Simulation summary

GGA-PBEsol run on K2PdSe2 [Immm] finished: lowest zone-centre optic mode frequency (negative when imaginary) = 64.40 1/cm